formula; system; method; remark; log10 surface reaction rate constant (s⁻¹, from the adsorbed state, 300 °C); log10 surface reaction rate constant (s⁻¹, from the adsorbed state, 400 °C)
α-cristobalite SiO2(101) with 4.9 single silanols per nm²; "reaction O-BMe2* + NH3 → O-BMe(NH2)* + CH4 (co-reactant's ligand exchange; following O-H* + BMe3 → O-BMe2* + CH4; the grafted B is bonded to one O of the surface), 1.63 nm² cell"; transition-state theory on r2SCAN+rVV10; this method missed its lab check on barriers; -1.2; 0.7